Calculated properties

With r²SCAN, we obtain for an Au atom occupying a Pt lattice site in Mo₆PtAg in Pm3̄, cubic (substitution level 1/4) a cell length a of 5.010 Å, an average nearest-neighbor distance at the 12-coordinate dopant site of 2.813 Å and a relative change in mean atomic volume of 0.346 %.
Calculations on Pt₂ZnGa₂ in P4/mbm, tetragonal with PET-OMat-S (machine-learned potential) yield an enthalpy of formation of -0.48 eV/atom.
Calculations on Nb₆Mo₅Cu(001) in Immm, orthorhombic (film thickness 13.5 Å) with r²SCAN yield a DOS near EF (about ±0.2 eV) of 0.836 states/eV per atom.
With HSE, we obtain for RbHS(112̄0) in R3m, rhombohedral (film thickness 10.3 Å) an ionization energy of 5.33 eV.